DFT results

Crystal & Space group & Method & Bulk modulus [GPa] & experiment \\
\hline
magnesium nickel oxide (MgNi$_{2}$O$_{3}$) & Fm$\bar{3}$m, #225 & r²SCAN & 199 & - \\
CuY$_{2}$CsTe$_{2}$Se$_{2}$ & P3m1, #156 & r2SCAN+rVV10 & 44 & - \\
triclinic bismuth nickel oxide & - & r2SCAN+U & 126 & - \\
La2CuO4 & Cmce & r²SCAN & 135 & bulk modulus 135 GPa (orthorhombic, powder, neutron diffraction) \\
Rh$_{5}$Cu$_{3}$Be$_{8}$ intermetallic & Pm$\bar{3}$m, #221 & r²SCAN & 197 & - \\
barium silver indium selenide (BaAgInSe$_{3}$) & Cmcm, #63 & r2SCAN+rVV10 & 49 & - \\
copper beryllium aluminum sulfide (CuBe$_{2}$AlS$_{4}$) & Pmn2$_{1}$, #31 & r²SCAN & 92 & - \\
NbPt$_{3}$ intermetallic & Pmmn, #59 & r²SCAN & 271 & - \\